With vdW-DF-C09, we obtain for neutral Vac_Na (16-fold site) in cubic intermetallic Na₁₀SrSn₁₂ (space group I4̄3m, no. 217) (46-atom cell, μi = μi(pure element)) (remark: doubtful: it includes the strain energy of another functional's geometry) a defect formation energy of 1.8 eV.
Calculations on neutral Hᵢ in cubic intermetallic V₁₅Pt (space group Pm3̄m, no. 221) (in the vanadium-rich limit, using a cell of 32 atoms) with optB88-vdW (remark: doubtful: it includes the strain energy of another functional's geometry) yield a defect formation energy of -0.2 eV.
With hybrid DFT (HSE06), we obtain for neutral Al_Sb (next to 1 Al and 3 Ga) in monoclinic ordered Ga₀.₆₂₅Al₀.₃₇₅As₀.₇₅Sb₀.₂₅ (space group Pm, no. 6) (32-atom cell, μi = μi(pure element)) (remark: doubtful: it includes the strain energy of another functional's geometry) a defect formation energy of 2.3 eV.
With PET-OMat-S (machine-learned potential), we obtain for a neutral O interstitial in Zr4O (space group R-3) (30-atom cell, Zr-rich) a defect formation energy of 0.4 eV.
With DFT (PBEsol), we obtain for neutral Vac_Ni (next to 6 Al and 6 Ni) in rhombohedral intermetallic Ni₂CuAl₄ (space group R3m, no. 160) (28-atom cell, μi = μi(pure element)) a defect formation energy of 1.6 eV.
Calculations on a neutral Zn vacancy (4-fold site) in Sr2Au4Zn3Ga (space group P-4m2) (30-atom cell, from the pure elements) with DFT (r2SCAN) yield a defect formation energy of 0.8 eV.
Calculations on neutral Vac_Ga (site 3 of 3) in tetragonal intermetallic Sr₂PtZn₃Ga₄ (space group P4̄m2, no. 115) (30-atom cell, μi = μi(pure element)) with optB88-vdW (remark: doubtful: it includes the strain energy of another functional's geometry) yield a defect formation energy of 1.0 eV.
Calculations on neutral Cuᵢ in triclinic CuN₃C₃H₄Cl (space group P1̄, no. 2) (24-atom cell, μi = μi(pure element)) with HSE06+D3(BJ) (remark: doubtful: it includes the strain energy of another functional's geometry) yield a defect formation energy of 2.8 eV.
Calculations on a neutral Si-on-Ni antisite in Sr2NiSi3 (space group Pmm2) (24-atom cell, from the pure elements) with AM05 (remark: doubtful: it includes the strain energy of another functional's geometry) yield a defect formation energy of 0.4 eV.
With MACE-MPA-0+D3(BJ) (machine-learned potential), we obtain for neutral Te_Zn (next to 1 S and 3 Te) in orthorhombic ordered ZnS₀.₁₂₅Se₀.₁₂₅Te₀.₇₅ (space group Pmm2, no. 25) (32-atom cell, μi = μi(pure element)) a defect formation energy of 2.5 eV.
With MACE-MPA-0 (machine-learned potential), we obtain for neutral Ir_Cr in tetragonal intermetallic CrIrPt₂ (space group P4/mmm, no. 123) (32-atom cell, μi = μi(pure element)) a defect formation energy of 1.5 eV.
With DFT (r2SCAN), we obtain for a neutral Si vacancy (site 2 of 3) in Ca2IrPt3Si4 (space group P-4m2) (30-atom cell, from the pure elements) a defect formation energy of 1.3 eV.